Calculations on Hg substituting for Pt in PtAsCu6 (space group Fm-3m) (1 in 4) with GGA-PBE yield a cell parameter a of 7.524 Å, a mean distance between the dopant and its 12 nearest neighbours of 2.707 Å and a change in average atomic volume of 1.509 %.
With GGA-PBEsol, we obtain for Ga₆PN₅ (space group Cm) a K_0 of 131 GPa.
Calculations on copper on the gold site in Mg₅Au (space group R32) (1 in 4) with GGA-PBE (remark: doubtful: it includes the strain energy of another functional's geometry) yield a substitution energy of 1.41 eV.
Calculations on a neutral P vacancy in zinc-blende BP (space group F-43m) (54-atom cell) with PBE+D3(BJ) (remark: doubtful) yield a total spin moment per cell of 0.045 Bohr magnetons and a max. atomic spin moment m_s of 0.004 Bohr magnetons.
Calculations on HfTaTi₂O₈ (space group Cmm2) with GGA-PBEsol yield a cell parameter a of 6.621 Å, a cell parameter along the b axis of 6.697 Å, a lattice constant c of 6.101 Å, a theoretical density of 7.159 g/cm3, a ⟨d_NN⟩ of 1.977 Å and a mean interatomic distance between tantalum and its 6 nearest neighbouring atoms of 1.992 Å.
With LDA, we obtain for a (110) surface slab of GaCo (about 12 Å thick, with Ti for the outermost Ga) a DOS within ~0.2 eV of E_F of 0.829 states/eV per atom.
Calculations on BaSrTiSnO₆ (space group Pmmm) with GGA-PBEsol yield an electron effective mass of 0.40 m_0.
Calculations on the (100) ordered Sc₀.₆Al₀.₄N surface (space group C2/m) (13.2 Å film) with GGA-PBEsol yield a surface energy γ of 3.08 J/m².
With GGA-PBE, we obtain for CSi2 (space group P3m1) a DOS within ~0.4 eV of E_F of 0.181 states/eV per atom.
Calculations on the (010) orthorhombic WP₂ surface (5.6 Å film) with GGA-PBEsol yield a work function of 5.06 eV.
Calculations on a neutral S-on-W antisite in WTaS2Se2 (space group P-6m2) (24-atom cell) with PBE+D3(BJ) yield an avg. 1NN radial relaxation around the defect (+ outward, − inward) of 0.060 Å and a largest displacement of a host atom of 0.081 Å.
With PBE+D3(BJ), we obtain for a sheet of W2SSe3 (space group C2/m) (2 layers) an ionisation energy of 5.23 eV.
With GFN1-xTB (tight binding), we obtain for P substituting for Si (next to 1 C) in Si7C (space group P-43m) (1 in 28) a DOS within ~0.4 eV of E_F of 0.230 states/eV per atom.
When MoS2 (P63/mmc) is measured, the electron affinity is 4 eV. With LDA, we obtain for a sheet of 3R-MoS2 (space group R3m) (4 layers) (remark: doubtful) an EA of 4.44 eV.
Calculations on oxygen on the nitrogen site (site 2 of 2) in δ3-MoN (1 in 16) with BLYP yield a DOS within ~0.4 eV of E_F of 0.387 states/eV per atom.
With r²SCAN+D3(BJ), we obtain for TiNbAl6 (space group C2/m) a DOS within ~0.4 eV of E_F of 0.299 states/eV per atom.
With vdW-DF-cx, we obtain for TiNbO4 (space group Cmmm) an E_f of -3.01 eV atom⁻¹.
With PBE+D3(BJ), we obtain for the (112̄0) CuPt-ordered In₀.₅Ga₀.₅As surface (8.4 Å film) an EA of 4.02 eV.
With r²SCAN+rVV10, we obtain for the (100) surface of KLaTi2O6 (space group I-42m) (10.9 Å film) an ionisation energy of 6.51 eV.
Calculations on a sheet of SnGeBi4Se8 (space group Cm) (1 layer) with r²SCAN+D3(BJ) (remark: doubtful) yield an ionisation energy of 5.79 eV.
Calculations on TaAsP (space group P2/m) with GGA-PBE yield a shortest interatomic distance d_min of 2.280 Å.
With PET-OMAD-S+D3(BJ) (machine-learned potential), we obtain for ordered Ga₀.₄Al₀.₆P₀.₄As₀.₆ (space group Imm2) (remark: without LO-TO splitting) an ω_max(Γ) of 428 cm-1.
With PBE0@PBE, we obtain for the (112̄0) MgSiN₂ surface (space group P3m1) (9.3 Å film) an EA of 2.30 eV.
Calculations on arsenic on the tellurium site in ordered CdSe₀.₅Te₀.₅ (space group R3m) (1 in 7) with GGA-PBEsol (remark: doubtful) yield a substitution energy of 1.29 eV.
Measurements on SiC (F-43m) find a smallest direct gap of 6.0 eV (3C, 298 K). Calculations on zinc-blende SiC with HSE06@PBE yield a theoretical smallest direct gap of 5.745 eV.
Calculations on the (0001) surface of Zr3Al (space group P63/mmc) (10.0 Å film) with optB86b-vdW yield a DOS within ~0.2 eV of E_F of 1.519 states/eV per atom.
With GGA-PBEsol, we obtain for a (010) film of TiRuO4 (about 13 Å thick ({110} on the underlying tetragonal axes), with Se for the outermost O) a magnetization M of 0.12 μB per atom.
Calculations on the (100) surface of CoCdAs (space group P4/nmm) (6.0 Å film) with GGA-PBEsol yield a surface energy γ of 0.85 J/m².
With GGA-PBEsol, we obtain for a 2D slab of NbHfSe₂Te₂ (space group P2/m) (1 layer) a DOS within ~0.2 eV of E_F of 0.545 states/eV per atom.
Measurements on the (110) surface of GaP (F-43m) find a surface energy of 1.5 J/m² (single crystal, (110) face, indentation bend fracture). Calculations on the (110) zinc-blende GaP surface (5.8 Å film) with LAK (remark: doubtful: it includes the strain energy of another functional's geometry) yield a surface energy γ of 0.97 J/m².
With GGA-PBE, we obtain for L10 NiPd (space group P4/mmm) an atomic volume of 13.2 Å^3/atom.
Calculations on the (100) surface of YMnSi (space group P4/nmm) (9.7 Å film) with r²SCAN (remark: doubtful) yield a work function of 3.47 eV.